Q: What does r2SCAN-L give for substitutional Cs on the Ba site (Cs_Ba) in hexagonal BaSi2 in P6/mmm, #191 (6.25% Cs doping)?
A: The DOS within ~0.4 eV of EF is 0.511 states/eV per atom.

Q: What does DFT-LDA give for tetragonal Ir4Mg3Ta in P4/mmm, #123?
A: The DOS within ~0.4 eV of EF is 0.254 states/eV per atom.